## intermediate in the aqueous cleavage of the Zr-N bond of ZrF3-NHZr(OH)3 (a cluster model of the oxidised surface of a nitride of Zr) by F⁻, 3 further explicit waters, etchant at 1 mol/L, a path on which the metal first binds the new group; at this point: with the bond whole and a new group other than water on the metal
B3LYP-D4/C-PCM results
zirconium–nitrogen separation along the bond to the leaving group: 2.297 Å
Zr–O distance to the incoming group: 2.086 Å
∠(new ligand–central atom–leaving group): 89 °

## aqueous Si-O scission with H<sub>3</sub>PO<sub>4</sub> as the etching species (Si(OSiH<sub>3</sub>)F<sub>2</sub>-OSiH<sub>3</sub> cluster for SiO<sub>2</sub>), extra explicit waters: 3, etchant: 1 M, mechanism: associative
ωB97M-V/SMD//B3LYP-D4 results
remark: this method missed its lab check
electronic energy of the reactant complex relative to the isolated reactants: -45.6 kJ mol⁻¹
relative electronic energy of TS1 (Si–O bond forming, separated reactants = 0): -44.3 kJ mol⁻¹
electronic energy of formation of the first intermediate (adduct) from the isolated reactants: -39.6 kJ mol⁻¹
ΔE(TS2, 2 H transfers) relative to separated reactants: -18.1 kJ mol⁻¹
electronic energy ΔE of intermediate 2 (adduct) referenced to the free reactants: -22.0 kJ mol⁻¹
TS3 electronic energy (Si-O bond breaks, vs. free reactants): -14.3 kJ mol⁻¹

## diamond cubic Si, interstitial calcium atom, charge +1, spin 1/2, about C3v symmetry, nucleus: Si with 4 Si at 2.36 Å, 7.07 Å from the atom with the most spin, mean of 3 alike
HSE06 results
remark: probably depends on the cell's size; the isotropic part lacks core polarization
smallest-magnitude principal value of the ²⁹Si hyperfine tensor: -15.0 MHz
²⁹Si principal hyperfine coupling constant (intermediate in magnitude): -15.0 MHz
largest-magnitude principal value of the ²⁹Si hyperfine tensor: -15.4 MHz

## amorphous CaMgSi2O6, reaction Ca-O + H2O → Ca-OH + H-O of one molecule with one Ca-O bond, at one 2.36 Å bond picked as typical, with the attacked Ca bonded to 6 O, and the leaving O to 1 Si, 1 Mg and 1 Ca at angles of 104° and 129° to the bond
PBE0-D3(BJ) on r2SCAN+rVV10 geometries results
remark: not checked against measurements; a learned potential made the glass; other bonds change too; the search is unsure in glasses with a metal
energy of the pre-reaction complex relative to the gas-phase molecule and the bare glass: -0.97 eV